Relaxed structures from a DFT study of a free-standing 0.21 nm thick (100) film of Mo2N (I41/amd); 1 atomic layer

They can include metastable forms, forms that only their symmetry keeps from distorting, and reference structures, such as a clean host or a free molecule. Many lattices were held, and may come from another functional.

A film (4 Mo and 2 N atoms), relaxed in PBEsol:
6
Lattice="4.2553 0 0 0 7.925 0 0 0 15" pbc="T T F"
Mo 0.235 5.606 7.256
Mo 0.012 1.839 7.418
Mo 2.126 0.15 7.511
N 2.126 2.124 7.46
N 0.014 7.789 7.468
Mo 1.902 4.306 7.672

A film (4 Mo and 2 N atoms), relaxed in PBEsol:
6
Lattice="4.2553 0 0 0 7.925 0 0 0 15" pbc="T T F"
Mo 2.128 0.157 7.5
Mo 0 1.824 7.5
N 2.128 2.18 7.5
Mo 2.128 4.257 7.5
Mo 0 5.649 7.5
N 0 7.726 7.5

A film (4 Mo and 2 N atoms), relaxed in r2SCAN:
6
Lattice="4.2553 0 0 0 7.925 0 0 0 15" pbc="T T F"
Mo 0.253 5.601 7.224
Mo 0.016 1.85 7.418
Mo 2.122 0.138 7.51
N 2.135 2.108 7.467
N 0.003 7.805 7.461
Mo 1.885 4.312 7.704

A film (4 Mo and 2 N atoms), relaxed in r2SCAN:
6
Lattice="4.2553 0 0 0 7.925 0 0 0 15" pbc="T T F"
Mo 2.131 0.059 7.459
Mo 0.007 1.929 7.469
N 2.136 2.143 7.469
Mo 2.134 4.232 7.464
Mo 0.004 5.681 7.464
N 0.002 7.77 7.459
